At the SevenNet-0 (machine-learned potential) level, hexagonal Ni1 Pb1 Y1 in P63/mmc shows a polycrystalline shear modulus in the Voigt-Reuss-Hill approximation of 18.39 GPa, an aggregate Young's modulus Y (VRH) of 51.03 GPa, a second-order elastic constant C11 of 118.8 GPa, a second-order elastic constant C12 of 94.16 GPa, a second-order elastic constant C13 of 59.45 GPa and a second-order elastic constant C33 of 72.70 GPa.
At the SevenNet-0 (machine-learned potential) level, rhombohedral Mg3 Rh4 V1 in R-3m shows a polycrystalline shear modulus in the Voigt-Reuss-Hill approximation of 47.40 GPa, an aggregate Young's modulus Y (VRH) of 129.8 GPa, a second-order elastic constant C11 of 236.7 GPa, a second-order elastic constant C12 of 125.3 GPa, a second-order elastic constant C13 of 119.9 GPa and a second-order elastic constant C33 of 285.2 GPa.
According to MACE-MPA-0 (machine-learned potential), hexagonal Al2 P2 Sr1 in P63/mmc has a polycrystalline shear modulus in the Voigt-Reuss-Hill approximation of 43.08 GPa, an aggregate Young's modulus Y (VRH) of 107.0 GPa, a second-order elastic constant C11 of 127.2 GPa, a second-order elastic constant C12 of 44.83 GPa, a second-order elastic constant C13 of 39.51 GPa and a second-order elastic constant C33 of 121.7 GPa.
According to PET-OMat-S (machine-learned potential), Hf4Fe4Au2Rh2AlIn3 in Fmm2 has a polycrystalline shear modulus in the Voigt-Reuss-Hill approximation of 51.63 GPa, an aggregate Young's modulus Y (VRH) of 138.1 GPa, an isotropic Poisson ratio (VRH) of 0.338, a longitudinal wave speed cL in a polycrystal of 4.186 km/s, a transverse elastic wave velocity in the polycrystal of 2.073 km/s and a Debye temperature (elastic) of 272.2 K.